We ran r²SCAN on TiMnP in Pnma and found that its bulk modulus is 165 GPa. We ran r²SCAN on copper zinc phosphide (Cu₅ZnP) in P4/mmm and found that its bulk modulus is 138 GPa. We ran r²SCAN on barium aluminum silicide (Ba₂Al₃Si) in Pmm2 and found that its bulk modulus is 44 GPa. When intermetallic BaPd₄Au₈ in I4/mmm is calculated with r²SCAN, the bulk modulus is 122 GPa. We ran r²SCAN on yttrium gallium oxide (Y₃GaO₆) in Cmc2₁ and found that its bulk modulus is 150 GPa. When Ca5C2Se in Cm is calculated with r²SCAN, the bulk modulus is 28 GPa. We ran r2SCAN+U+rVV10 on magnesium nickel cobalt oxide (MgNiCo₅O₁₂) in P1 and found that its bulk modulus is 99 GPa. We ran r2SCAN+rVV10 on C9H6N3O7Tb in P-1 and found that its bulk modulus is 31 GPa.